First-principles data

calcium manganese oxide (R3̄c), transition: Néel by r2SCAN+U fit to orders → molecular-field Néel point (fit to ordered spin states) 111 K, Weiss temperature θ from a fit to spin-configuration energies -158 K, magnon band width W_mag (fit to spin configurations) 22 meV, magnon velocity from energy mapping 7.2 km/s
Fe₂SrO₄ (Ama2), transition: Néel by r2SCAN fit to orders, mean field → molecular-field Néel point (fit to ordered spin states) 1815 K